We ran mBEEF on Pb substituting for Ga in Hf2Mn3Ga in P63/mmc (1 in 6) and found that its density of electronic states g(E) within roughly 0.4 eV on either side of the Fermi level is 0.831 states/eV per atom.
When Ge substituting for Si (Ge_{Si}) (3-fold site) in Ni2Hf3Si4 in C2/m (on 1 of 12 sublattice sites) is calculated with optB88-vdW (remark: doubtful: it includes the strain energy of another functional's geometry), the energy of substitution is 0.50 eV.
When Bi substituting for Mo (site 2 of 3) in Mo2Se3Te in Imm2 (12.5% Bi) is calculated with DFT-LDA (remark: doubtful), the total spin magnetic moment of the cell is 0.012 Bohr magnetons and the max. atomic spin moment ms is 0.004 Bohr magnetons.
When the (11-20) surface of BaRuPtO6 in P312 (5.3 Å film) is calculated with r2SCAN+rVV10, the EA is 5.54 eV.
We ran DFT (PBEsol) on a neutral Ti vacancy (site 2 of 2) in Ti3Pt3GeSi2 in Imm2 (36-atom cell, from the pure elements) (remark: doubtful) and found that its defect formation enthalpy ΔHf is 4.50 eV.
We ran HSE06 hybrid DFT on W substituting for V in tetragonal zircon BiVO4 in I41/amd (12.5% W) (remark: doubtful) and found that its theoretical max. energy gap near EF is 2.102 eV.
When a neutral Zr vacancy (V_{Zr}) in Pd6ZrLa in P4/mmm (32-atom simulation cell) is calculated with HSE06 hybrid DFT (remark: doubtful), the density of electronic states g(E) within roughly 0.4 eV on either side of the Fermi level is 0.240 states/eV per atom.
When Pb3GeSe4 in Pm is calculated with HLE17, the direction-averaged hole mass mh (harmonic mean) is 0.577 m_e.
When Ag6Al in I4/mmm is calculated with DFT (PBEsol), the V/N is 16.4 Å^3/atom.
We ran DFT (PBEsol) on ordered Cs0.5Rb0.5VN2 in F-43m and found that its theoretical density is 4.451 g cm⁻³, its mean nearest-neighbour (NN) spacing is 2.194 angstrom, its a-axis length is 8.250 angstrom, its mean separation ⟨d⟩ between rubidium and its 20 closest neighbors is 3.481 angstrom and its mean separation ⟨d⟩ between cesium and its 20 closest neighbors is 3.481 angstrom.
We ran r2SCAN meta-GGA on ordered Cd0.5Zn0.5S0.5Se0.5(010) surface in Pm (14.1-Å-thick slab) and found that its mean nearest-neighbour (NN) spacing is 2.400 angstrom, its z_max − z_min of the slab's atomic positions is 12.48 angstrom and its minimum distance between any two atoms is 2.251 angstrom.
When Pd2MgAs(100) surface in Cmcm (8.3-Å-thick slab) is calculated with DFT (PBEsol), the surface energy is 1.13 J/m^2.
We ran r2SCAN meta-GGA on Ga3Al2As3Sb2 in Cm (remark: doubtful) and found that its average electron effective mass is 0.08 m_e.
We ran HSE03 on Te substituting for P in a sheet of RhPCl2 (1 in 9) and found that its theoretical max. energy gap near EF is 1.330 eV, its theoretical energy gap between occupied and unoccupied states is 0.823 eV, its total spin magnetic moment of the cell is 1 Bohr magnetons and its max. atomic spin moment ms is 0.315 Bohr magnetons.
When a neutral Ti vacancy (V_{Ti}) in Ti2ZrBa3O9 in P-3m1 (30-atom simulation cell) is calculated with revM06, the total spin magnetic moment of the cell is 4 Bohr magnetons and the max. atomic spin moment ms is 0.702 Bohr magnetons.
We ran MACE-MPA-0 (machine-learned potential) on a neutral Ti vacancy (V_{Ti}) (site 2 of 2) in Ti3NbO8 in Immm (36-atom supercell, elemental reference states) and found that its defect formation enthalpy ΔHf is 5.58 eV.
When a neutral Ta vacancy (V_{Ta}) (14-fold site) in FeNb4Ta3 in P4/mmm (32-atom supercell, elemental reference states) is calculated with r2SCAN meta-GGA, the defect formation enthalpy ΔHf is 2.94 eV.
When Ta2CN(110) surface in Cmc2_1 (4.1-Å-thick slab) is calculated with mBEEF (remark: doubtful: it includes the strain energy of another functional's geometry), the surface energy is 2.53 J/m^2.
When ZnSnSb2 in I-42d is calculated with DFT (PBEsol), the a-axis length is 6.277 angstrom, the unit cell dimension c is 12.62 angstrom, the theoretical density is 5.712 g cm⁻³, the mean nearest-neighbour (NN) spacing is 2.676 angstrom and the mean separation ⟨d⟩ between zinc and its 4 closest neighbors is 2.625 angstrom. In experiments on it, a = 6.273, c = 12.546 Å (chalcopyrite, 298 K) and the density is 5.752 g/cm³ (chalcopyrite, X-ray).
We ran r2SCAN meta-GGA on a neutral Te vacancy (site 3 of 4) in Cd5ZnS2Te4 in P3m1 (48-atom cell, from the pure elements) and found that its defect formation enthalpy ΔHf is 2.68 eV.
We ran r2SCAN meta-GGA on the (100) surface of TaWMo in Fmm2 (4.8 Å film) and found that its mean nearest-neighbour (NN) spacing is 2.537 angstrom, its z_max − z_min of the slab's atomic positions is 3.000 angstrom and its minimum distance between any two atoms is 2.481 angstrom.
We ran optB88-vdW on NiIr2(001) surface in Immm (11.7-Å-thick slab) and found that its density of electronic states g(E) within roughly 0.2 eV on either side of the Fermi level is 1.483 states/eV per atom.
When CuCo3La2As4 in P-4m2 is calculated with DFT-LDA, the density of electronic states g(E) within roughly 0.4 eV on either side of the Fermi level is 0.662 states/eV per atom, the spin polarization around the Fermi energy is -20.50 % and the max. atomic spin moment ms is 0.698 Bohr magnetons.
When CoFeTa4(100) surface in I422 (6.0-Å-thick slab) is calculated with HISS (remark: doubtful: the k-mesh, or the interpolation on it, may be too coarse), the density of electronic states g(E) within roughly 0.2 eV on either side of the Fermi level is 0.621 states/eV per atom.
We ran DFT (PBEsol) on a neutral Se vacancy (next to 3 Pb and 3 Sn) in Pb2SnSe2Te in P3m1 (24-atom cell, from the pure elements) and found that its defect formation enthalpy ΔHf is 2.12 eV.
When Ni2Pt6Nb(001) surface in C2/m (11.5-Å-thick slab) is calculated with r2SCAN meta-GGA, the workfunction is 5.21 eV.
When a neutral Te vacancy (V_{Te}) (4-fold site) in ordered HfSnS2.5Te1.5 in Cm (36-atom simulation cell) is calculated with HSE12s (remark: doubtful: the average over energy may be far from the value at the Fermi level itself, and can even change the other way), the density of electronic states g(E) within roughly 0.4 eV on either side of the Fermi level is 0.080 states/eV per atom.
When Sn6Au3Pd(001) surface in P2_1/c (19.2-Å-thick slab) is calculated with BEEF-vdW (remark: doubtful: it includes the strain energy of another functional's geometry), the surface energy is 0.64 J/m^2.
When Ge substituting for In (8-fold site) in Sr3Mg2In9 in C2/m (1 in 18) is calculated with DFT (PBEsol), the density of electronic states g(E) within roughly 0.4 eV on either side of the Fermi level is 0.389 states/eV per atom.
When the (100) surface of Fe2Ir5Ni2 in C2/m (10.5 Å film) is calculated with r2SCAN meta-GGA (remark: not the ground state), the theoretical bandgap is 0.00 eV.
We ran HSE06 hybrid DFT on PbCuAsS3 in Pmn2_1 and found that its theoretical max. energy gap near EF is 1.747 eV and its theoretical energy gap between occupied and unoccupied states is 1.747 eV. As measured, it has a band gap of 1.33 eV (295 K).
When the (001) surface of Fe3N2 in Pnma (22.0 Å film) is calculated with HISS (remark: doubtful: this k-mesh is coarse for a metal), the workfunction is 4.31 eV.